Calculations on a neutral Zn-on-Si antisite in Zn2SnSi2O8 (C2/m) (26-atom cell) with r2SCAN+rVV10 (remark: doubtful: the moment doesn't fit the electron count, so bands are partly filled on this k-mesh) yield a total spin moment m_s of the cell of 1.5 μB and a largest on-site spin moment of 0.267 μB.

Calculations on a neutral v_In center (site 4 of 5) in In5Ga3Se5S3 (P3m1, no. 156) (48-atom host supercell) with HSE06+D3(BJ) (remark: doubtful) yield a total spin moment m_s of the cell of 0.500 μB and a largest on-site spin moment of 0.053 μB.

With rVV10, we obtain for a Cl_O center (next to 1 W) in Ba2WMoO8 (I-4, no. 82) (substitution level 1/16) a total spin moment m_s of the cell of 1.002 μB and a largest on-site spin moment of 0.621 μB.

With GGA-PBEsol, we obtain for a neutral Cd vacancy (next to 2 S and 2 Se) in Cd4S3Se (P-4m2) (32-atom cell) (remark: doubtful: the moment doesn't fit the electron count, so bands are partly filled on this k-mesh) a total spin moment m_s of the cell of 0.579 μB and a largest on-site spin moment of 0.060 μB.

With GGA-PBEsol, we obtain for an As_Se center in BaAl2S2Se2 (Cccm, no. 66) (6.25% As-doped) a total spin moment m_s of the cell of 1 μB and a largest on-site spin moment of 0.388 μB.

With r2SCAN meta-GGA, we obtain for a Si_Al center in Sc2GaAlN4 (Cm, no. 8) (substitution level 1/4) a total spin moment m_s of the cell of 1 μB and a largest on-site spin moment of 0.089 μB.

Calculations on a Tl_Hg center in CdHgTe2 (P3m1, no. 156) (substitution level 1/9) with GGA-PBEsol (remark: doubtful) yield a total spin moment m_s of the cell of 0.500 μB and a largest on-site spin moment of 0.083 μB.

With optB86b-vdW, we obtain for an Ag_Mg center (4-fold site) in Mg3BN3 (P4/mmm, no. 123) (substitution level 1/24) (remark: doubtful: the moment doesn't fit the electron count, so bands are partly filled on this k-mesh) a total spin moment m_s of the cell of 0.875 μB and a largest on-site spin moment of 0.205 μB.

With r2SCAN+D3(BJ), we obtain for a neutral v_N center (3-fold site) in SrMg2WN4 (Pmn2_1, no. 31) (32-atom host supercell) a total spin moment m_s of the cell of 1 μB and a largest on-site spin moment of 0.192 μB.

With GGA-PBEsol, we obtain for a C_N center (next to 1 Mg, 2 Sc and 1 Sn) in MgScSnN3 (Cc, no. 9) (substitution level 1/24) a total spin moment m_s of the cell of 1 μB and a largest on-site spin moment of 0.440 μB.

With GGA-PBEsol, we obtain for a Cu_Mg center in SrMg2N2 (P4mm, no. 99) (8.33% Cu-doped) a total spin moment m_s of the cell of 1 μB and a largest on-site spin moment of 0.181 μB.

Calculations on S substituting for F in Cs2KCuF6 (Fm-3m) (1 in 24) with PBE0-1/3 yield a total spin moment m_s of the cell of 9 μB and a largest on-site spin moment of 1.369 μB.

Calculations on a vanadium dopant on a molybdenum site in ZnTeMoO6 (P2_12_12, no. 18) (substitution level 1/4) with r2SCAN+D3(BJ) yield a total spin moment m_s of the cell of 1 μB and a largest on-site spin moment of 0.213 μB.

With OFR2, we obtain for Re substituting for Mn in Ca3Mn2O7 (Cmc21) (1 in 8) (remark: not the ground state) a total spin moment m_s of the cell of 22 μB and a largest on-site spin moment of 2.960 μB.

With r2SCAN+rVV10, we obtain for a Mn_Zn center (site 1 of 2) in Mg2CdZn2O5 (Imm2, no. 44) (substitution level 1/10) a total spin moment m_s of the cell of 5 μB and a largest on-site spin moment of 4.169 μB.

Calculations on Ag substituting for Ca in CaMnC2O6 (R-3) (1 in 4) with GGA-PBEsol yield a total spin moment m_s of the cell of 19 μB and a largest on-site spin moment of 4.406 μB.

Calculations on a neutral v_Ac center in Na2AcYSe4 (P2/m, no. 10) (32-atom host supercell) with DFT-LDA (remark: doubtful: the moment doesn't fit the electron count, so bands are partly filled on this k-mesh) yield a total spin moment m_s of the cell of 1.971 μB and a largest on-site spin moment of 0.180 μB.

Calculations on a Pb_In center in In2GaAl4P7 (Imm2, no. 44) (substitution level 1/4) with r2SCAN meta-GGA (remark: doubtful) yield a total spin moment m_s of the cell of 0.333 μB and a largest on-site spin moment of 0.049 μB.

Calculations on a Hg_In center (site 2 of 3) in tetragonal In2S3 (substitution level 1/16) with DFT-LDA (remark: doubtful) yield a total spin moment m_s of the cell of 0.000 μB and a largest on-site spin moment of 0.000 μB.

With rVV10, we obtain for a neutral v_W center (next to 3 S and 3 Se) in W2Mo3S6Se4 (Cm, no. 8) (30-atom host supercell) (remark: doubtful: the moment doesn't fit the electron count, so bands are partly filled on this k-mesh) a total spin moment m_s of the cell of 0.666 μB and a largest on-site spin moment of 0.127 μB.

With GAM, we obtain for S substituting for O (site 1 of 4) in CoP2O7 (C2) (1 in 21) a total spin moment m_s of the cell of 13 μB and a largest on-site spin moment of 3.055 μB.

With AM05, we obtain for Ge substituting for P in Li5PS (P4/mmm) (1 in 8) (remark: doubtful) a total spin moment m_s of the cell of 0.251 μB and a largest on-site spin moment of 0.071 μB.

Calculations on a Te_P center (site 3 of 3) in Al3NP2 (P-4m2, no. 115) (substitution level 1/16) with r2SCAN meta-GGA (remark: doubtful) yield a total spin moment m_s of the cell of 0.111 μB and a largest on-site spin moment of 0.002 μB.

With r2SCAN+D3(BJ)-ATM, we obtain for a neutral v_Al center (site 1 of 2) in In5GaAl2As8 (Pm, no. 6) (32-atom host supercell) (remark: doubtful: the moment doesn't fit the electron count, so bands are partly filled on this k-mesh) a total spin moment m_s of the cell of 0.857 μB and a largest on-site spin moment of 0.220 μB.

Calculations on an Ir_Li center in Li2O (Fm-3m, no. 225) (substitution level 1/32) with GGA-PBEsol yield a total spin moment m_s of the cell of 2 μB and a largest on-site spin moment of 1.089 μB.

Calculations on Mn substituting for Ta (site 2 of 2) in SrTa4O11 (P6322) (1 in 8) with TPSS yield a total spin moment m_s of the cell of 2 μB and a largest on-site spin moment of 1.854 μB.

With r2SCAN+rVV10, we obtain for a Cl_Si center in C40 CrSi2 (P6_222, no. 180) (substitution level 1/18) a total spin moment m_s of the cell of 0.999 μB and a largest on-site spin moment of 0.985 μB.

With r2SCAN meta-GGA, we obtain for a neutral v_Cs center in Cs2KMoF6 (Fm-3m, no. 225) (30-atom host supercell) a total spin moment m_s of the cell of 8 μB and a largest on-site spin moment of 1.929 μB.

Calculations on an O_N center (3-fold site) in SrN6 (Fddd, no. 70) (substitution level 1/36) with GGA-PBEsol yield a total spin moment m_s of the cell of 1 μB and a largest on-site spin moment of 0.185 μB.

Calculations on an Ag_Al center in AlN (Fm-3m, no. 225) (substitution level 1/27) with PBEsol+SOC (remark: doubtful: the moment doesn't fit the electron count, so bands are partly filled on this k-mesh) yield a total spin moment m_s of the cell of 1.438 μB, a largest on-site spin moment of 0.442 μB and a magnitude of the largest atomic orbital magnetic moment of 0.045 μB.

With GGA-PBEsol, we obtain for a neutral v_Zn center (site 2 of 5) in MgZn5S5Te (P3m1, no. 156) (48-atom host supercell) (remark: doubtful) a total spin moment m_s of the cell of 0.222 μB and a largest on-site spin moment of 0.086 μB.

With r2SCAN+D3(BJ)-ATM, we obtain for a Zr_In center (site 1 of 2) in CdIn2SeTe3 (P1, no. 1) (substitution level 1/10) a total spin moment m_s of the cell of 1 μB and a largest on-site spin moment of 0.494 μB.